DD-PBE0 on HSE06 geometries predicts that a defect pair of Y on the Hf site and a H interstitial in o-hafnium oxide (Pca21) (charge +1, spin 1/2, about C1 symmetry, nucleus: Hf with 7 O at 2.05 to 2.22 Å, 2.15 Å from the atom with the most spin) (remark: the electron may be partly the host's own; the isotropic part lacks core polarization) has an isotropic component of the ¹⁷⁷Hf hyperfine tensor of -20.7 MHz and a dipolar ¹⁷⁷Hf hyperfine coupling constant T (A∥ = a_iso + 2T) of 0.68 MHz.